Computed values

Calculations on the band of the Hf-Cl stretch of Cl bonded to Hf (the lower in wavenumber of 2 such; one mode per cell) at the reacting site after the step Si-O-H* + HfCl4 → Si-O-HfCl3* + HCl (earlier: SiCl4 binds at O-H and loses Cl as HCl, then H2O replaces the grafted group's Cl with OH, releasing HCl (three times)) on α-cristobalite SiO2(101) with 4.9 single silanols per nm² (1.6 nm² cell) with r2SCAN+rVV10 (remark: the product may have lower forms; less sure, as it couples to atoms that were held) yield a relative weight of the specified vibration in the band of 76 %.